DFT results

[DFT-r2SCAN] InSnVBr6 (space group P312), S substituting for Br, 1 in 18: total spin moment ms of the cell = 5 Bohr magnetons, largest single-site spin moment (m_max) = 1.979 Bohr magnetons
[DFT (LDA)] Rb2NaP (space group P63/mmc), neutral Rb vacancy, 32-atom cell (remark: doubtful): total spin moment ms of the cell = 0.395 Bohr magnetons, largest single-site spin moment (m_max) = 0.021 Bohr magnetons